First-principles data

Task: estimate the HSE result for CuSnSb2 (space group I-42d) (at 1.5 GPa).
Answer: density of states within about 0.2 eV of the Fermi level 0.450 states/eV per atom

Q: What does MS-B86bl give for BaLaFe2O5 (space group P4/mmm) (spins alternating (001) planes)?
A: The density of states within about 0.2 eV of the Fermi level is 0.447 states/eV per atom, the spin polarisation near the Fermi level is 10.64 % and the largest spin moment on one atom is 3.471 μB.

Task: estimate the r²SCAN result for Zr2WSi2 (space group P4/mbm) (+2.4% biaxial strain in the (001) plane, other dimensions held).
Answer: density of states within about 0.2 eV of the Fermi level 0.315 states/eV per atom, energy relative to the unstrained cell 26.37 meV/atom and mean in-plane stress, positive in tension 9.796 GPa

Task: estimate the r²SCAN result for CeMn3B2 (space group P6/mmm) (remark: doubtful).
Answer: density of states within about 0.2 eV of the Fermi level 0.709 states/eV per atom, spin polarisation near the Fermi level -58.44 % and largest spin moment on one atom 2.457 μB